DFT results

Q: What does DFT-r2SCAN give for Ta solute at the Σ13 (510)/[001] symmetrical tilt grain boundary of fcc Cu (Cu substitutional site, 2.2 Å off the boundary plane, 1 solute/0.98 nm²) (remark: this method missed its lab check)?
A: The segregation energy from substitutional solution in bulk copper (negative when the solute is bound) is -0.31 eV.

Q: What does DFT-r2SCAN give for yttrium at the commensurate interface between Cu(111) and the Ta-terminated (0001) surface of trigonal Ta2N (substituting on the most compressed Cu site, one solute atom per 0.72 nm², matched at 13:9 surface cells, rotated by 13.9°, Ta2N strained by -1.2% and -1.2%) (remark: not checked against measurements; an idealized interface, with no sites tried inside the Ta2N)?
A: The segregation energy from substitutional solution in bulk copper (negative when the solute is bound) is 0.63 eV.

Task: estimate the r²SCAN+rVV10 result for Ru at the coincidence interface of Cu(111) with two sheets of 2H-MoS2 (Cu replaced by a solute atom 3.1 Å from the interface, coverage one solute per 1.04 nm², 19 and 12 surface cells matched, relative rotation 6.6°, MoS2 strained -0.2% and -0.2%) (remark: not checked against measurements; an idealized interface, with no sites tried inside the MoS2).
Answer: segregation energy from substitutional solution in bulk copper (negative when the solute is bound) 0.07 eV

Q: What does DFT-r2SCAN give for Cr at the coincidence interface of Cu(111) with bcc Ta(110) (areal solute density 1/0.78 nm⁻², commensurate 14:10 surface cells, θ = 10.2°, ε(Ta) = 3.1%, -2.7%) (remark: not checked against measurements; an idealized interface, with no sites tried inside the Ta)?
A: The segregation energy at the most stable site, relative to a substitutional site in bulk Cu (negative = favorable segregation) is -0.24 eV.